When an O atom (bonded to C, and to Hf of the surface) of intact adsorbed acetic acid on fluorinated monoclinic HfO2(001) with 7.6 × 10¹⁴ bridging F atoms/cm² (surface coverage 0.95 nm⁻²) is calculated with HSE06 ΔSCF on r2SCAN+rVV10 geometries (remark: its lab check passed, but had no case like this; one of several forms of this termination; the surface is metastable, as it has a lower form), the binding energy E_b of the oxygen 1s level with respect to the vacuum level of the surface without adsorbates (calibrated to one measured line) is 538.43 eV and the O 1s binding energy shift relative to the substrate peak is 1.95 eV.
We ran r2SCAN ΔSCF on r2SCAN+rVV10 geometries on an O atom (in ClOS; bonded to S, and to Zr of the surface) of reacted SOCl2 (split into ClOS (on O and Zr) and Cl (on Zr)) on clean m-ZrO2(-111) (surface coverage 0.75 nm⁻²) (remark: its lab check passed, but had no case like this; other products may be lower) and found that its binding energy E_b of the oxygen 1s level with respect to the vacuum level of the surface without adsorbates (calibrated to one measured line) is 537.59 eV, its O 1s binding energy shift relative to the substrate peak is 2.44 eV, its O 1s core-level shift excluding final-state screening, relative to the same line of the substrate is 1.83 eV and its core-hole screening contribution to the O 1s BE shift relative to the substrate signal is 0.61 eV.